DFT results

Task: estimate the LAK on r2SCAN geometries result for Si3Ge (P-4m2) with Mg on 2.08% of the Si sites (7.5×10²⁰ cm⁻³) (ordered alloy, periodic array of neutral dopants, site beside 2 Si and 2 Ge, at the undoped r2SCAN lattice, site symmetry mm2, no spin-orbit coupling) (remark: not checked against measurements; its carriers are neither clearly free nor bound).
Answer: magnetic moment per dopant 1.59 μB, magnetic moment on Mg 0.05 μB and magnetic moment on Mg's neighbors 0.39 μB

Task: estimate the DD-PBE0 on HSE06 geometries result for La on Hf's site next to a vacancy of O in HfSiO4 (I41/amd) (charge +2, spin 1/2, about C1 symmetry, nucleus: O with 1 Si at 1.64 Å and 2 Hf at 2.11 to 2.26 Å, 2.68 Å from the atom with the most spin) (remark: the defect's images may have set the spin's place).
Answer: isotropic ¹⁷O hyperfine coupling a -5.63 MHz, axial ¹⁷O hyperfine coupling b (A∥ = a + 2b) -2.35 MHz, quadrupole coupling eQVzz/h of ¹⁷O 3.34 MHz and net spin on the atom (in its Voronoi cell) 0.011 electrons

Q: What does B2GP-PLYP-D3(BJ)//ωB97X-D3(BJ) give for the gas-phase dissociative electron attachment e⁻ + PMe2(NEtMe) → PMe(NEtMe) + CH3⁻ (remark: not checked against measurements)?
A: The thermochemical threshold energy at 0 K is 2.90 eV.

Q: What does ωB97M-V/C-PCM//B3LYP-D4 give for the reaction GeH2(GeH3)-GeH3 + OH⁻ (Ge-Ge cleavage, aqueous, Ge cluster model) (1 extra explicit H2O, 1 M etchant, direct path, no adduct) (remark: this method missed its lab check; with so few waters the separated reactants lie too high, so the etchant seems too reactive)?
A: The Gibbs energy of the reactant complex relative to the separated reactants (25 °C) is 34.2 kJ/mol, the Gibbs energy of the intermediate relative to the separated reactants (with the bond broken and a new group on the center, 25 °C) is 28.1 kJ/mol, the Gibbs energy of the second transition state relative to the separated reactants (H transfer, 25 °C) is 73.2 kJ/mol and the Gibbs energy of the product complex relative to the separated reactants (25 °C) is 33.2 kJ/mol.

Task: estimate the HSE06 on r2SCAN geometries result for Mo on Si's site at the C core of the 90° Shockley partial in silicon carbide (F-43m) (Burgers vector 1/6⟨112⟩, line along ⟨110⟩, glide plane (111), core structure: glide set, with the double-period reconstruction, one defect per 12.3 Å of line) (remark: the same calculation in r2SCAN missed its lab check in Si).
Answer: binding energy to the dislocation (positive if they attract, Fermi level 0.55 eV above the valence band) 1.07 eV and binding energy to the dislocation (positive if they attract, Fermi level 2.23 eV above the valence band) 1.77 eV

Q: What does PBEsol with a finer k-mesh on r2SCAN+rVV10 geometries give for a shorted FeCAP made of (111)-oriented Pca21 HfO2 and Ru(0001) electrodes (thickness 10 cation layers, hcp-Ru strained to the film's in-plane lattice, single domain, abrupt interfaces, cubic fluorite as the polarization reference) (remark: the same calculation in r2SCAN+rVV10 missed its lab check; includes any change in the interface's bonding)?
A: The change in the electron barrier on polarization switching (pointing away from the electrode minus toward it) is -0.24 eV.

Task: estimate the r2SCAN-D4/SMD//B3LYP-D4 result for the reaction of water with Si(SiH3)3-Br (a cluster model for silicon previously etched with a halogen) that breaks the Si-Br bond in aqueous solution (associative pathway in pure water, 4 extra explicit H2O) (remark: this method missed its lab check; the change with temperature is unreliable; rough, as its top isn't a saddle).
Answer: log10 of the Eyring rate per bond in s⁻¹ (80 °C, in pure water) 6.0 and log10 of the Eyring rate per bond in s⁻¹ (160 °C, in pure water) 5.8

Q: What does r2SCAN on r2SCAN+rVV10 geometries give for a C atom (bonded to 3 H and N; one of 4 alike) of intact adsorbed SiMe2(NMe2)2 on pristine GaAs (110) facet (adsorbed at an areal density of 0.74/nm²)?
A: The Bader charge of C (ground state) is 0.41 e, the Bader charge of C (with the core hole, counting its charge) is -0.75 e, the adsorbate's gain of Bader electrons with the core hole (which overstates the charge transfer) is 0.11 and the range of the initial-state C 1s shifts over the like atoms (highest less lowest) is 0.46 eV.

Q: What does r2SCAN give for a Ga atom (bonded to 4 O; 2.57 Å from the defect) at interstitial H (charge -1; as a hydroxyl; nearest metals In at 2.4 Å, Zn at 2.4 Å, In at 2.5 Å, Ga at 2.6 Å and In at 3.1 Å) in In-Ga-Zn oxide (amorphous, 3:2:1 metal atomic ratio) (remark: such values missed their lab check; a learned potential made the glass; metals trap two of the electrons, and in HSE06 such forms are almost never as stable as charge +1)?
A: The quadrupole coupling C_Q of ⁷¹Ga is 13.8 MHz and the field-gradient asymmetry η is 0.69.

Task: estimate the ωB97X-D3(BJ) result for the gas-phase oxidative addition NbCp(CO)3 + CH3OH → NbH(CH3O)Cp(CO)3.
Answer: reaction entropy at 298 K and 1 bar -161.7 J/(mol K) and zero-point contribution to the reaction enthalpy -5.9 kJ/mol

Q: What does r2SCAN-D4//ωB97X-D3(BJ) give for the gas-phase conversion of SiH2I2 to SiH2INHN(CH3)2 via protonolysis by (CH3)2NNH2 with release of HI (remark: the same calculation in ωB97M-V missed its lab check on activation energies; the saddle lies below the separated products)?
A: The activation enthalpy at 298 K (from separated reactants, singlet path) is -5.0 kJ/mol.

Task: estimate the rev-vdW-DF2 result for H2O adsorbed on Mo(110) precovered with 12.5 CO per nm² (1.12 nm² cell).
Answer: net Bader charge on the adsorbate 0.07 e, work function change on adsorption 0.02 eV and highest harmonic wavenumber of the adsorbate 3242 cm-1